Calculated properties

Formula & Symmetry & System & Theory & Formation enthalpy [eV] \\
\hline
RuNbK$_{2}$O$_{6}$ & Fm$\bar{3}$m, cubic & neutral vacancy on the O sublattice (V$_\text{O}$), 30 atoms per supercell, pure elements as reference & MACE-MPA-0 (machine-learned potential) & 2.8 \\